DFT results

r²SCAN gives NiVTa [Amm2] a V/N of 13.7 A^3/atom.
r²SCAN gives InPtTi₆ [Pm3̄] a V/N of 16.9 A^3/atom.
r²SCAN predicts that the Th₃La₃Si₄(131) surface [Amm2] has an E_surf of 1.10 J m-2.
r2SCAN+rVV10 predicts that SrPb3S4 [Pm-3m] has a formation energy from the elements of -1.14 eV per atom.
r2SCAN, initial state alone gives CaNi4O8 [R-3m] (element: Ni) a site-averaged Ni 2p3/2 BE (initial-state approximation) of 854.28 eV and a site-to-site spread (max − min) of Ni 2p3/2 binding energies in the initial-state approximation of 2.61 eV.
r²SCAN gives Sn₂CuY [P2₁/m] a D_calc of 7.07 g/cm^3, a decomposition energy (negative if stable) of 92 meV/atom, an E_coh per atom of 4.05 eV per atom and a DOS(EF) of 0.17 per eV per atom.
r²SCAN predicts that the SrS₃(010) surface [Aea2] has an E_surf of 0.32 J m-2.
r²SCAN predicts that wurtzite InN [P6₃mc] has a D_calc of 6.86 g/cm^3 and an E_coh per atom of 3.69 eV per atom. Measurements on it find a density of 6.88 g/cm³ and a cohesive energy of 3.86 eV per atom (heats of formation).
r²SCAN predicts that the MoZrO₄(010) surface [Cmmm] has an E_surf of 1.24 J m-2.
derived from the RPA on the spins' coupling (on r2SCAN+U's orbitals) predicts that MnZn₄Te₄Se [I4̄] (remark: too small to rank the orders) has a RPA stabilization energy of the lowest antiferro- or ferrimagnetic order over FM of 0.9 meV per magnetic atom.
HSE06 gives BeMgTe₂ [I4̄2d] a computed lowest direct bandgap of 2.86 eV.
r²SCAN gives SnVNb₂H [Ama2] a V/N of 14.6 A^3/atom.